Calculated properties

Calculations on an O dangling bond, one Ge back-bond, near the GeO2/Ge(111) interface (5.3 Å into the a-GeO2 from interface 2) with TASK (remark: one site in one model; one charge is only metastable; the same calculation in HSE06 missed its lab check) yield an ε(0/-1) − E_VBM, Ge of -0.61 eV.

Calculations on a Ge vacancy near the SiO2/Ge(001) interface (3.4 Å from interface 1 into the Ge, bonded to 4 Ge atoms) with r2SCAN (remark: one site in one model; not converged with the cell's size; the same calculation in HSE06 missed its lab check) yield an ε(-1/-2) − E_VBM, Ge of 0.04 eV.

Calculations on a Si vacancy near the interface of pseudomorphic Ge on Si(001) (0.7 Å into the Si from interface 1, at a site bonded to 2 Ge + 2 Si) with HSE06 (remark: one site in one model; one charge is only metastable; a nearby site is lower; a lower state of another sort isn't counted; this method missed its lab check) yield an ε(0/-1) − E_VBM, Ge of -0.15 eV, a distance of the (0/-1) trap level below EC of Ge of 0.60 eV, an ε(0/-1) − E_VBM, Si of 0.81 eV, a distance of the (0/-1) trap level below EC of Si of 0.31 eV, an ε(-1/-2) − E_VBM, Ge of 0.17 eV and a distance of the (-1/-2) trap level below EC of Ge of 0.27 eV.

With HISS, we obtain for a Ge vacancy near the Al2O3/Ge(001) interface (in Ge, 7.6 Å from interface 1 (upper Ge(001) face in contact with Al2O3), site coordinated by 4 Ge) (remark: one site in one model; not converged with the cell's size; the same calculation in HSE06 missed its lab check) an ε(0/-1) − E_VBM, Ge of 0.15 eV and an ε(-1/-2) − E_VBM, Ge of 0.34 eV.